With PBE+D3(BJ), we obtain for a nanosheet of cadmium iodide (CdI₂) (space group R3m) (N = 3 layers) an average distance from each atom to its closest neighbor of 3.003 Å, a thickness d from the bottommost to the topmost atom of 17.21 Å and an average spacing between adjacent layers of 6.866 Å.

Calculations on neutral antisite carbon on the nitrogen sublattice in Ta₄CN (space group P3̄m1) (24-atom host supercell) with SCAN yield a mean density of states in a window of roughly ±0.4 eV centred on EF of 0.324 states/eV per atom.

With GGA-PBEsol, we obtain for the (112̄0) facet of CoCu (space group P6̄m2) (d_slab = 4.9 Å) (remark: doubtful) a spin polarization P close to the Fermi level of -66.65 %.

With PBEsol+D3(BJ), we obtain for a nanosheet of C₂As₂Te (space group P3̄m1) (N = 2 layers) a work function φ of 4.73 eV.

With GGA-PBEsol, we obtain for a slab cut parallel to the (100) plane of AlSnN₂Br (thickness ≈ 7 Å, indices referred to the ordered cell) a lattice parameter along the a axis of 3.696 Å, a cell parameter along the b axis of 11.34 Å, an average distance from each atom to its closest neighbor of 2.001 Å and a thickness d from the bottommost to the topmost atom of 6.342 Å.

Calculations on a nanosheet of P-copper tungsten sulfide (1-layer) with HSE yield an ionization potential of 6.43 eV.

With GGA-PBEsol, we obtain for PZT 50/50 (Pb₂ZrTiO₆) (space group I4mm) a lattice parameter along the a axis of 5.669 Å and a cell length c of 8.295 Å.

When Mg2Sn (Fm-3m) is measured, the formation enthalpy is -76.57 kJ/mol (antifluorite, 300 K). Calculations on antifluorite magnesium stannide with r²SCAN+rVV10 (remark: doubtful: it includes the strain energy of another functional's geometry) yield a heat of formation of -0.24 eV atom⁻¹.